Simulation summary

When an O atom (neighbours Ga at 1.91 Å (which has 4 O), Ga at 1.98 Å (4 O), In at 2.23 Å (5 O), In at 2.27 Å (5 O)) in a-In-Ga-O (cation ratio In:Ga = 3:1) (defect-free, melt-quenched sample 1, broadened by 1 eV, energy scale aligned to the experimental peak of ZnO) is calculated with r2SCAN with half a core hole (remark: such values missed their lab check; a learned potential made the glass), the rising-edge energy at 0.25 Mb in the O K-edge absorption spectrum is 532.53 eV, the centre of gravity of the oxygen K-edge X-ray absorption spectrum over 528–548 eV is 538.68 eV, the O K-edge XANES peak energy (peak 1 of 2) is 535.6 eV and the O K-edge absorption peak energy (2nd of 2 peaks) is 538.3 eV. When an inhibitor layer of bis(dimethylamino)dimethylsilane (bound by SiMe2(NMe2)2 → SiC4H12N* + C2H6N*) on bare TiN(100) (1.78 nm² cell) is calculated with rev-vdW-DF2//r2SCAN+rVV10 (remark: r2SCAN+rVV10 missed its lab check on layers' densities and losses), the full-layer coverage, until sites run out or further molecules gain over 0.5 eV less than the first is 1.1 molecules per nm².